Compound; Space group; System; Functional; Result
CsErTe2; R-3m; -; MACE-MPA-0 (machine-learned potential); V/N 40 A^3/atom
La2Cu2Au3; C2/m, no. 12; -; DFT-r2SCAN; "density 11.31 g/cc; mean nearest-neighbour distance 2.790 angstrom; length of lattice vector a 10.20 angstrom; b-axis length 4.175 angstrom; c lattice constant 7.347 angstrom; conventional-cell β 110.8 deg"
Ga8AsP3Sb4; C2; on the lattice of Al8AsP3Sb4; DFT-r2SCAN; theoretical band gap 0.9 eV
Mg2Ni2Al; Immm, no. 71; +6.75% shear deformation between [001] and [100]; DFT-r2SCAN; "mean nearest-neighbour distance 2.470 angstrom; shortest center-to-vertex distance in the Al coordination polyhedron 2.345 angstrom; longest Al bond length in the first coordination shell 2.345 angstrom"